Computed values

Task: estimate the r2SCAN result for the (110) facet of tetragonal vanadium(IV) oxide (P42nm).
Answer: workfunction 5.77 eV
Experiment gives VO2 (P21/c) a work function of 4.81 eV.

Q: What does r2SCAN give for the (10-11) facet of rhombohedral Ca2Cu3Li2Zn12 (R-3m)?
A: The workfunction is 3.71 eV.

Q: What does r2SCAN give for the (010) facet of orthorhombic Ca3N3Re (Cmcm)?
A: The workfunction is 1.73 eV.

Q: What does r2SCAN give for the (11-23) facet of rhombohedral B6ScTi2 (R-3m)?
A: The workfunction is 4.17 eV.

Task: estimate the r2SCAN+rVV10 result for the (11-21) facet of trigonal Mo5Ru (P-3m1).
Answer: workfunction 4.25 eV

Q: What does r2SCAN give for the (201) facet of tetragonal AlGa2Li (P4/mmm)?
A: The workfunction is 3.81 eV.

Task: estimate the r2SCAN+rVV10 result for the (2-1-16) facet of rhombohedral Ca2O9Sr6Y (R-3).
Answer: workfunction 2.99 eV

Task: estimate the r2SCAN result for the (100) facet of orthorhombic chromium tetraboride (Immm) (non-spin-polarized).
Answer: workfunction 4.73 eV

Task: estimate the r2SCAN result for the (10-11) facet of hexagonal Nb2Ta5 (P6/mmm).
Answer: workfunction 4.04 eV

Q: What does r2SCAN give for the (310) facet of orthorhombic Co2FeNi3Pt3 (Imm2)?
A: The workfunction is 5.11 eV.

Q: What does r2SCAN give for the (113) facet of orthorhombic HfOZr2 (Pnna)?
A: The workfunction is 3.69 eV.

Q: What does r2SCAN give for the (211) surface of CoGa4Al (I4/mcm) (no spin)?
A: The workfunction is 4.32 eV.